Simulation summary

Task: estimate the r2SCAN+rVV10 result for monoclinic C8H16BrCoN4O5 in P21/m, no. 11.
Answer: average Bader volume per N atom 9.7 Å^3, average Bader volume per H atom 5.2 Å^3, average Bader volume per Co atom 7.7 Å^3, average Bader volume per C atom 9.3 Å^3, average Bader volume per O atom 15.2 Å^3 and average Bader volume per Br atom 38.8 Å^3

Task: estimate the r2SCAN+rVV10 result for monoclinic Sb1 Si2 Te3 Y6 in C2/m, no. 12.
Answer: Im ε_inter at ħω = 3 eV 8.7 and Im ε_inter at ħω = 5 eV 10

Q: What does r2SCAN shifted to the HSE06 gap give for monoclinic Na2Cr2O7·2H2O in P21, no. 4?
A: The energy at which direct absorption first reaches 1 per micrometre is 4.32 eV, the calculated absorption onset relative to the band gap is 0.02 eV, the energy at which direct absorption first reaches 10 per micrometre is 4.43 eV, the α_direct at λ = 589 nm is 0.00 per μm and the ideal solar conversion efficiency of a 0.5 micron thick PV cell without phonon-assisted absorption is 0.0 %.

Q: What does r2SCAN shifted to the HSE06 gap give for PbY2NpO8 in Cmmm?
A: The long-wavelength refractive index is 2.08, the optical dielectric constant is 4.31, the index of refraction at 589 nm is 2.14, the optical birefringence (λ → ∞) is 0.177, the double refraction for 589 nm light is 0.195 and the Abbe number V_d is 24.